{"formula": "C54-titanium disilicide", "case": "Ti-site Li", "xc": "PBEsol", "remark": "not checked against measurements", "ΔE^f (hydrostatic, ΔV/V0 = -1.5%) [meV]": 4, "ΔE^f (hydrostatic, ΔV/V0 = +1.5%) [meV]": -11, "E_f(ε) − E_f(0) for biaxial strain ε = -2% in the (001) plane [meV]": -88, "E_f(ε) − E_f(0) for biaxial strain ε = +2% in the (001) plane [meV]": 17, "change in defect formation energy at -1% strain under uniaxial stress along [100] [meV]": -35, "change in defect formation energy at +1% strain under uniaxial stress along [100] [meV]": 26}
{"formula": "R3m InGaZnO4 with 11.1% of the In atoms replaced by Si (1.4×10²¹ cm⁻³)", "case": "crystal with separate Ga and Zn layers, neutral dopants in a periodic supercell, undoped r2SCAN lattice parameters, without SOC", "xc": "TASK on r²SCAN geometries", "remark": "not checked against measurements", "root-mean-square matrix element for electron scattering by dopants, multiplied by the cell volume, at wavevector transfer 0.73 Å⁻¹ and 1.51 eV from the band edge [eV Å³]": 50}
{"formula": "pair of neutral Ge and Nb atoms in vacuum", "case": "lowest-energy spin-unrestricted solution found", "xc": "scalar-relativistic r²SCAN", "total spin squared ⟨S²⟩ at an interatomic distance of 2.2 Å": 4.03}
{"formula": "gas-phase dissociation InMe2(iPr)⁻ → InMe(iPr) + CH3⁻", "xc": "ωB97M-V//ωB97X-D3(BJ)", "remark": "not checked against measurements", "ΔE_diss(0 K) [eV]": 2.97}
{"formula": "native oxide of molybdenum, modeled as amorphous MoO3 with 4.1 OH per nm²", "case": "reaction O-H* + Ru(EtCp)(NC4H4) → O-Ru(NC4H4)* + EtCpH (Ru(EtCp)(NC4H4) = (ethylcyclopentadienyl)(pyrrolyl)ruthenium), 1.46 nm² periodic slab, gas held at 10 Pa", "xc": "transition-state theory on optB88-vdW//r²SCAN+rVV10", "remark": "r2SCAN+rVV10 missed its lab check on sticking probabilities; one patch of a glass that a learned potential made; with estimated vibrations", "log10 of the site-normalised net rate (s⁻¹) at 150 °C, parallel reactions not considered": -7.5, "log10 of the site-normalised net rate (s⁻¹) at 250 °C, parallel reactions not considered": -3.3, "log10 of the site-normalised net rate (s⁻¹) at 350 °C, parallel reactions not considered": -2.3, "log10 of the site-normalised net rate (s⁻¹) at 450 °C, parallel reactions not considered": -1.8}
{"formula": "an isolated pair of neutral Zn and Ba atoms", "case": "lowest electronic state found, classical scattering by the repulsive part of the potential, by centre-of-mass energy", "xc": "scalar-relativistic LDA", "remark": "not checked against measurements", "diffusion cross section at 100 eV [Å²]": 4.60, "diffusion cross section at 300 eV [Å²]": 2.88, "diffusion cross section at 1000 eV [Å²]": 1.62, "diffusion cross section at 3000 eV [Å²]": 0.860}
{"formula": "ML HfS2/ML Ga2S3 vdW heterostructure (Ga2S3 in the polar α-In2Se3 phase)", "case": "1×1 HfS2 on the octahedral side of a 1×1 polar layer, the latter strained to match with its dipole pointing away from the interface", "xc": "HSE06 on r²SCAN+rVV10 geometries", "remark": "not checked against measurements", "E_VBM(Γ) − E_vac (top side) [eV]": -7.027, "share of the VBM partial charge density in layer 1 from the bottom [%]": 0.00, "share of the VBM partial charge density in layer 2 from the bottom [%]": 100, "EC(M) − E_vac,top [eV]": -4.981, "layer-projected weight of the conduction band minimum (CBM) on layer 1 from the bottom [%]": 10, "layer-projected weight of the conduction band minimum (CBM) on layer 2 from the bottom [%]": 90}
{"formula": "amorphous Al2O3 surface with an OH density of 7.2 nm⁻²", "case": "reaction [C2H3O2]* + Ru(tmm)(CO)3 → [C2H3O2]Ru(tmm)(CO)2* + CO (Ru(tmm)(CO)3 = tricarbonyl(trimethylenemethane)ruthenium) at a full inhibitor layer of acetic acid (bound by AcOH + OH* → C2H3O2* + H2O; 5.4 per nm²), less one molecule per cell,, 1.11 nm² periodic slab model", "xc": "optB88-vdW//r²SCAN+rVV10", "remark": "not checked against measurements; an unconfirmed saddle; one patch of a glass that a learned potential made; the reference layer relaxed to a lower form; the slab has a lower form", "apparent barrier (transition state vs. separated reactants) [eV]": 1.14, "activation barrier relative to the adsorbed state [eV]": 1.91}
{"formula": "gaseous Ta(O)Me3", "case": "name: trimethyloxotantalum", "xc": "ωB97M-V//ωB97X-D3(BJ)", "weight of C-centered 2p orbitals in the vertical-ionization hole orbital [%]": 63, "weight of Ta-centered 5d orbitals in the vertical-ionization hole orbital [%]": 17, "weight of O-centered 2p orbitals in the vertical-ionization hole orbital [%]": 10, "hole-orbital RMS radius (vertical ionisation) [angstrom]": 1.9}
{"formula": "gaseous ZnClBr", "case": "name: bromochlorozinc", "xc": "ωB97M-V//ωB97X-D3(BJ)", "remark": "not checked against measurements", "adiabatic ionization energy [eV]": 10.89, "E(neutral) − E(anion) with both at the neutral equilibrium geometry [eV]": 0.23, "AEA [eV]": 1.15, "vertical detachment energy (VDE) of the anion [eV]": 2.36}
{"formula": "the gas-phase reaction TaBr5 + H2O → TaBr4(OH) + HBr", "xc": "transition-state theory on CCSD(T)//PBE0-D3(BJ)", "remark": "not checked against measurements; the barrier from the reactants' complex may be much higher", "base-10 logarithm of the per-molecule reaction rate in s⁻¹ at 200 °C and p(co-reactant) = 100 Pa": 1.3, "base-10 logarithm of the per-molecule reaction rate in s⁻¹ at 300 °C and p(co-reactant) = 100 Pa": 1.5, "base-10 logarithm of the per-molecule reaction rate in s⁻¹ at 400 °C and p(co-reactant) = 100 Pa": 1.7}
{"formula": "NH2/NH-terminated amorphous Si3N4 (4.3 NH2/nm², 4.3 NH/nm²)", "case": "reaction [C2H3O2]* + Ru(dmbd)(CO)3 → [C2H3O2]Ru(dmbd)(CO)2* + CO (Ru(dmbd)(CO)3 = tricarbonyl(2,3-dimethylbutadiene)ruthenium) at a full inhibitor layer of acetic acid (bound by AcOH + NH2* → C2H3O2* + NH3; 4.3 per nm²), 1.16 nm² periodic slab model", "xc": "HSE06-D3(BJ)//r²SCAN+rVV10", "remark": "not checked against measurements; a spectator ligand has slipped on or left its metal; its edge-sharing tetrahedra may be unusually reactive; one patch of a glass that a learned potential made; the slab has a lower form", "net reaction energy with reactants and products at infinite separation [eV]": 1.31}
{"formula": "Al1 Hf1", "sg": "Cmcm", "case": "exactly stoichiometric", "xc": "PBEsol + transition-state theory with r²SCAN vibrations", "remark": "the same calculation in r2SCAN missed its lab check on diffusion in compounds; a lower path may exist", "local Arrhenius slope −kB ∂ln D/∂(1/T) at 300 °C for net-transport, non-tracer D of whole formula units along a [eV]": 4.42, "log10[Df.u. (cm² s⁻¹)] for net mass transport, not tracer diffusion, at 100 °C, ∥ a": -59.4, "log10[Df.u. (cm² s⁻¹)] for net mass transport, not tracer diffusion, at 300 °C, ∥ a": -38.5, "log10[Df.u. (cm² s⁻¹)] for net mass transport, not tracer diffusion, at 400 °C, ∥ a": -32.7}
{"formula": "a 2-atom Ru cluster on graphene", "case": "unreacted with the surface", "xc": "PBEsol", "remark": "the same calculation in r2SCAN+rVV10 missed its lab check", "energy of the heaped or upright form less the flat-lying form [eV]": 0.23}
{"formula": "monoclinic (P21/c) Hf0.5Zr0.5O2", "case": "clamped to the polar phase's (001) plane at -2% biaxial strain, in its own lowest orientation, one quasi-random Hf16Zr16O64 cell", "xc": "r²SCAN+rVV10", "average dynamical charge of Hf, Born (transverse) [e]": 5.19, "average dynamical charge of Zr, Born (transverse) [e]": 5.27, "average dynamical charge of O, Born (transverse) [e]": -2.62}
{"formula": "amorphous InGaZnO4 generated with a cooling rate of 3 K/ps", "case": "O atom (bonded to 2 Ga and 2 Zn at 1.88 to 2.01 Å), non-defective cell, melt-quench realization 8", "xc": "r²SCAN with semicore states", "remark": "such values missed their lab check; a learned potential made the glass", "¹⁷O quadrupole coupling C_Q (eQV_zz/h) [MHz]": 2.85}
{"formula": "the gas-phase dissociative ionization e⁻ + GeF3(NH2) → GeF3 + NH2⁺ + 2 e⁻", "xc": "PBE0-D3(BJ)//ωB97X-D3(BJ)", "remark": "not checked against measurements", "thermochemical threshold at 0 K [eV]": 14.83}
{"formula": "elemental rhodium (Rh)", "sg": "Fm-3m", "case": "Ir diffusion by exchange with a vacancy, occupying the Rh lattice site, associated with a missing Rh atom", "xc": "r²SCAN", "Bader charge of Ir in the lowest-energy configuration [e]": -0.17, "Ir magnetic moment in the lowest-energy configuration [Bohr magnetons]": 0.0, "ground-state relaxation volume [Å3]": -4.5, "nearest iridium-rhodium separation in the lowest-energy state [angstrom]": 2.67}
{"formula": "CF2CCHC(CF2)O(ads) on Al-terminated CuAl2(001), θ phase", "xc": "rev-vdW-DF2", "remark": "some starts fell apart, so it may be short-lived", "Bader charge on the adsorbate (net) [e]": -3.77, "work function shift on adsorption at 1 adsorbate per 1.83 nm² [eV]": 0.72, "ω_max of the adsorbate (harmonic) [cm⁻¹]": 3009}
{"formula": "Al(CH3)F2* dissociation to Al(CH3)F* + F* at the (110) surface of molybdenum", "xc": "RPBE//rev-vdW-DF2", "transition-state energy relative to the adsorbed reactant [eV]": 0.60, "transition-state energy relative to the gas-phase reactant [eV]": -0.48}
{"formula": "amorphous Ta2O5 surface with an OH density of 4.7 nm⁻²", "case": "tricarbonyl(cycloheptatriene)molybdenum adsorbed, 1.27 nm² periodic slab model", "xc": "transition-state theory on HSE06-D3(BJ)//r²SCAN+rVV10", "remark": "not checked against measurements; one patch of a glass that a learned potential made; the slab has a lower form", "Arrhenius desorption activation energy of the intact molecule at 250 °C [eV]": 1.51, "log10 of the first-order rate constant for molecular desorption in s⁻¹ at 150 °C": 0.8, "log10 of the first-order rate constant for molecular desorption in s⁻¹ at 250 °C": 4.2, "log10 of the first-order rate constant for molecular desorption in s⁻¹ at 350 °C": 6.5, "log10 of the first-order rate constant for molecular desorption in s⁻¹ at 450 °C": 8.2}
{"formula": "yttrium-doped wurtzite GaN (8.33% of cation sites)", "case": "(0001) film, 0% epitaxial strain, one Ga44Y4N48 SQS supercell", "xc": "r²SCAN", "remark": "not checked against measurements", "longitudinal wave velocity along the c axis at constant electric displacement [km/s]": 7.55}
{"formula": "gaseous AlCl(NH2)2", "case": "name: diamidochloroaluminium", "xc": "ωB97M-V//ωB97X-D3(BJ)", "remark": "not checked against measurements; the ion is at best metastable", "AEA [eV]": -0.13, "vertical detachment energy (VDE) of the anion [eV]": 1.13}
{"formula": "amorphous In-Ga mixed oxide with a molar In-to-Ga ratio of 3:1", "case": "O atom (bonded to 2 In and 1 Ga; to 2 In and 2 Ga without the defect; 2.46 Å from the defect) at an O vacancy holding one H (charge +1; as H on metal; the missing O was bonded to 3 In and 1 Ga; nearest metals Ga at 1.8 Å, In at 2.3 Å, In at 2.4 Å, In at 2.8 Å and In at 3.7 Å)", "xc": "LAK on r²SCAN geometries", "remark": "such values missed their lab check; a learned potential made the glass", "¹⁷O quadrupole coupling C_Q (eQV_zz/h) [MHz]": 5.18}
{"formula": "amorphous indium gallium zinc oxide with an atomic ratio of In:Ga:Zn = 3:2:1", "case": "O atom (bonded to 3 In and 1 Ga; 3.06 Å from the defect) at an O vacancy (charge 0; the missing O was bonded to 3 In and 1 Ga; nearest metals Ga at 1.4 Å, In at 1.8 Å, In at 2.3 Å, In at 2.9 Å and Ga at 3.7 Å)", "xc": "HSE06 on r²SCAN geometries", "remark": "such values missed their lab check; a learned potential made the glass; the structure isn't a minimum in HSE06", "¹⁷O quadrupole coupling C_Q (eQV_zz/h) [MHz]": 2.97}
{"formula": "amorphous HfSiO4", "case": "reaction Si-O + H2 → Si-H + H-O of one molecule with one Si-O bond, at one 1.6 Å bond picked for a low product, with the attacked Si bonded to 4 O, and the leaving O to 2 Si at an angle of 130° to the bond, with the molecule beside it, before it reacts", "xc": "r²SCAN+rVV10", "remark": "a learned potential made the glass", "Bader charge on Si at the site of attack [e]": 3.25, "AIM charge on the departing oxygen atom [e]": -1.63, "Bader effective charge of the attacking H atom from the molecule [e]": 0.00, "transferred-H Bader charge [e]": 0.01}
{"formula": "gaseous ScCl2(OMe)", "case": "name: dichloro(methoxo)scandium", "xc": "binary-encounter-Bethe (BEB) theory on Hartree-Fock orbitals with an ωB97M-V threshold", "remark": "not checked against measurements; Hartree-Fock's electronic state may differ from DFT's", "maximum total electron-impact ionization cross section [Å²]": 13.5, "electron energy at the peak of the ionisation cross section [eV]": 76}
{"formula": "aqueous cleavage of the B-N bond of B(OH)2-NHBH2 (a cluster model of boron nitride) by acid hydrolysis with H3O⁺", "case": "3 extra explicit H2O, [etchant] = 1 M, associative pathway", "xc": "ωB97M-V/SMD//B3LYP-D4", "remark": "this method missed its lab check; probably too high, as the hydronium must stay beside the bond", "product complex (PC) electronic energy relative to infinitely separated reactants [kJ mol⁻¹]": -54.7}
{"formula": "SiN adsorbed on the Si-terminated NbSi2(10-12) surface", "xc": "rev-vdW-DF2", "Bader charge on the adsorbate (net) [e]": -1.22, "work function shift on adsorption at 1 adsorbate per 1.53 nm² [eV]": -0.08, "ω_max of the adsorbate (harmonic) [cm⁻¹]": 759}
{"formula": "atomic H adsorbed on α-cristobalite SiO2(101) with 4.9 Si-CH3 per nm²", "case": "coverage of 0.61 nm⁻²", "xc": "rev-vdW-DF2//r²SCAN+rVV10", "remark": "not checked against measurements; at best metastable, as a reacted form is lower in r2SCAN+rVV10", "Ead (negative values indicate attraction to the surface) [eV]": -0.09, "binding energy relative to ½ H2 (negative = more stable than ½ H2) [eV]": 2.34}
{"formula": "Si(100)-(2×1):F with one F per dimer atom", "case": "etch step (*Si)2(*SiF)SiF + H2O(g) + H2O(g) → (*Si)2(*SiF)Si(OH) + HF(g) + H2O(g) (H2O replacing F, with a second H2O as the proton's relay), lateral cell size: 1.18 nm²", "xc": "HSE06-D3(BJ)//r²SCAN+rVV10 with a ωB97M-V cluster correction", "remark": "not checked against measurements", "total adsorption energy of the two co-adsorbed reactants (negative for exothermic adsorption) [eV]": -1.06, "reaction energy ΔEr (free reactants → free products) [eV]": 0.28, "reaction energy before product desorption (relative to isolated reactants) [eV]": -0.77, "energy required to desorb both gaseous products [eV]": 1.05}
{"formula": "H2PO4⁻-mediated Ga–N bond scission in the GaN model cluster Ga(OH)2(H2O)-NHGa(OH)2(H2O) in water", "case": "3 extra explicit H2O, [etchant] = 1 M, incoming ligand coordinates to the metal first", "xc": "ωB97M-V/SMD//B3LYP-D4", "remark": "this method missed its lab check; the change with temperature is unreliable; the metal has fewer neighbors than in many solids, so may react far more easily than its film; the metal may hold too few waters; ωB97M-V's barriers on metals are below measured ones; forms with a further bridge, which can be much lower, were left out", "ΔG‡(80 °C, largest rise from reactants or any earlier minimum) [kJ mol⁻¹]": 58.4, "base-10 logarithm of the per-bond Eyring rate in s⁻¹ at 80 °C and an etchant concentration of 1 mol L⁻¹": 4.2, "ΔG‡(160 °C, largest rise from reactants or any earlier minimum) [kJ mol⁻¹]": 60.5, "base-10 logarithm of the per-bond Eyring rate in s⁻¹ at 160 °C and an etchant concentration of 1 mol L⁻¹": 5.7}